Q: What does transition-state theory on optB88-vdW//r2SCAN+rVV10 give for the reaction O-[C3H9Si]* + AlCl3 → O-AlCl2* + [C3H9Si]Cl at a full inhibitor layer of (dimethylamino)trimethylsilane (bound by SiMe3(NMe2) + H* → SiC3H9* + C2H7N; 2.8 per nm²) on amorphous SiO2 with 4.1 OH per nm² (1.45 nm² cell, gas at 10 Pa) (remark: not checked against measurements; one patch of a glass that a learned potential made; the slab has a lower form; with estimated vibrations)?
A: The log10 of the net rate per site in s⁻¹ at 150 °C, ignoring competing reactions is -4.0, the log10 of the net rate per site in s⁻¹ at 250 °C, ignoring competing reactions is -3.4 and the log10 of the net rate per site in s⁻¹ at 350 °C, ignoring competing reactions is -2.9.